Computed values

Q: What does r2SCAN+rVV10 give for Cs1 Nd1 S2 [R-3m, No. 166]?
A: The C11 is 81.6 GPa, the C12 is 23.5 GPa, the C13 is 26.3 GPa, the C33 is 81.7 GPa, the C44 is 25.6 GPa and the C14 is 10.1 GPa.

Task: estimate the r2SCAN meta-GGA result for Mg4 Ti1 Zn5 [P4/mmm, No. 123].
Answer: C11 96.2 GPa, C12 45.9 GPa, C13 60.6 GPa, C33 72.3 GPa, C44 57.4 GPa and C66 58.6 GPa

Task: estimate the r2SCAN+rVV10 result for Mn2 O8 Zn1 [P-3, No. 147].
Answer: C15 0.3 GPa

Task: estimate the r2SCAN meta-GGA result for Ir2In5 [C2/c].
Answer: C11 162 GPa, C12 61.7 GPa, C13 92.0 GPa, C22 154 GPa, C23 86.2 GPa and C33 155 GPa

Q: What does r2SCAN meta-GGA give for O7 Si2 Sr1 Zr1 [C2, No. 5]?
A: The C11 is 287 GPa, the C12 is 86.7 GPa, the C13 is 103 GPa, the C22 is 190 GPa, the C23 is 119 GPa and the C33 is 212 GPa.

Q: What does r2SCAN meta-GGA give for Ba1 Mo1 N3 [C2/m, No. 12]?
A: The C46 is 24.9 GPa.

Q: What does r2SCAN meta-GGA give for Fe1 Si2 Tb2 [C2/m, No. 12]?
A: The C11 is 158 GPa, the C12 is 62.1 GPa, the C13 is 41.0 GPa, the C22 is 182 GPa, the C23 is 51.0 GPa and the C33 is 189 GPa.

Q: What does r2SCAN+rVV10 give for Ag2 Te3 Ti1 [C2/m, No. 12]?
A: The C11 is 85.8 GPa, the C12 is 33.3 GPa, the C13 is 20.2 GPa, the C22 is 71.6 GPa, the C23 is 32.9 GPa and the C33 is 66.6 GPa.